{"compound": "reaction SiN(C(CH3)(NCH3))(CH3)* → Me-amd* + Si* on Si-terminated MnP-type RhSi(011) (axes b < a < c)", "system": "Me-amd: N,N'-dimethylacetamidinate", "method": "rev-vdW-DF2", "N-Si distance in the transition state (breaking bond) [Å]": 2.18, "magnitude of the transition state's imaginary frequency (rigid slab) [cm-1]": 118, "net Bader charge on the adsorbate in the transition state [e]": -0.09, "zero-point correction to the forward barrier [eV]": -0.04}
{"compound": "low-density a-InGaZnO₄ (ρ = 4.75 g/cm³)", "system": "O atom (bonded to 1 In, 1 Ga and 2 Zn at 1.86 to 2.34 Å), pristine, quenched model 8", "method": "LAK on r2SCAN geometries", "remark": "such values missed their lab check; a learned potential made the glass", "quadrupole coupling C_Q of ¹⁷O [MHz]": 2.66}
{"compound": "the gas-phase ion-pair formation e⁻ + SiH3(Me-amd) → SiH3⁺ + Me-amd⁻ + e⁻", "system": "Me-amd: N,N'-dimethylacetamidinato", "method": "ωB97M-V//ωB97X-D3(BJ)", "remark": "not checked against measurements", "thermochemical threshold energy at 0 K [eV]": 10.24}
{"compound": "zincblende AlSb", "system": "Al-site Ge (Ge_Al)", "method": "r2SCAN+rVV10", "remark": "this charge state isn't settled", "distance from the Ge atom to its nearest neighbour, Sb (charge 0) [Å]": 2.71, "displacement of the Ge atom from the lattice site (charge 0) [Å]": 0.04, "distance from the Ge atom to its nearest neighbour, Sb (charge -1) [Å]": 2.72, "displacement of the Ge atom from the lattice site (charge -1) [Å]": 1.78}
{"compound": "the reaction IrCp(CO)2(g) + Al(CH3)3(g) + H2(g) → IrAl(s) + CpH(g) + 1/3 C2H2(g) + 2 CO(g) + 7/3 CH4(g)", "method": "ωB97M(2) with measured sublimation enthalpies and rev-vdW-DF2's formation energy of the solid", "remark": "the same calculation in ωB97M-V missed its lab check", "reaction enthalpy at 298 K [eV]": -0.65}
{"compound": "one adsorbed Pt atom on an W(110) substrate", "method": "DFT (PBEsol)", "remark": "the same calculation in r2SCAN+rVV10 missed its lab check on barriers", "hopping diffusion barrier in the easiest direction [eV]": 0.636}
{"compound": "the gas-phase ion-pair formation e⁻ + In(allyl)Me → In(allyl)⁺ + CH3⁻ + e⁻", "method": "PBE0-D3(BJ)//ωB97X-D3(BJ)", "remark": "not checked against measurements", "thermochemical threshold energy at 0 K [eV]": 7.73}
{"compound": "TiSi₂", "space_group": "Fddd", "system": "Ti-site Pd (Pd_Ti)", "method": "PBEsol on r2SCAN geometries", "remark": "not checked against measurements", "solution energy (against bulk Pd and bulk Ti) [eV]": 1.50}
{"compound": "gaseous indium tribromide (InBr3)", "system": "In atom (bonded to 3 Br), molecule in isolation", "method": "PBEsol ΔSCF on r2SCAN+rVV10 geometries", "remark": "its lab check passed, but lacked some of these elements", "core-level In 3d5/2 binding-energy shift (relative to In bonded to 3 C in gaseous InMe3) [eV]": 2.27}
{"compound": "bare monoclinic HfO2(001)", "system": "ordered monolayer of the carboxylic acid C5H10O2 (R-COOH → RCOO* + H*, R = butyl, H* on a surface anion)", "method": "r2SCAN+rVV10 on rev-vdW-DF2 geometries", "remark": "this kind of calculation missed its lab check; at one density or more, includes a rearrangement of the surface", "packing density with the lowest energy per molecule (out of 2.53 and 3.79) [molecules/nm²]": 2.53}
{"compound": "gaseous AlCl3(NH3)⁺", "system": "doublet, cation of: amminetrichloroaluminium", "method": "ωB97X-D3(BJ)", "largest Cl-Al-N angle [degrees]": 109}
{"compound": "gaseous GaH2(OiPr)⁻", "system": "doublet, anion of: dihydrido(isopropoxo)gallium", "method": "ωB97X-D3(BJ)", "zero-point energy [eV]": 2.974}
{"compound": "the gas-phase dissociative ionization e⁻ + CF2BrCF2Br → CF2Br⁺ + CF2Br + 2 e⁻", "system": "parent molecule: 1,2-dibromotetrafluoroethane", "method": "PBE0-D3(BJ)//ωB97X-D3(BJ)", "thermochemical threshold energy at 0 K [eV]": 11.89}
{"compound": "MgO", "space_group": "Fm-3m", "system": "Mg-site K (K_Mg), net charge -1 per defect, number density 1 x 10^20/cm^3, scattering by free charge carriers excluded", "method": "PBEsol (partly with r2SCAN force constants) + T-matrix and Boltzmann transport", "remark": "the same calculation in r2SCAN missed its lab check on dopants that give free carriers; the defect's scattering is probably a little low", "reduction of the lattice thermal conductivity at 300 K [%]": 21, "added thermal resistivity at 300 K [m K/kW]": 4.8}
{"compound": "gaseous Sb(SiH3)⁺", "system": "cation of: (silyl)antimony", "method": "ωB97M-V//ωB97X-D3(BJ)", "ground-state spin multiplicity": 2}
{"compound": "clean (111) facet of Ir", "system": "aniline adsorbed, 1.02 nm² periodic slab, gas held at 10 Pa", "method": "transition-state theory on rev-vdW-DF2//r2SCAN+rVV10", "remark": "this method missed its lab check on desorption", "log10 of the equilibrium fractional coverage by the intact molecule, ignoring reactions (250 °C)": 0.0}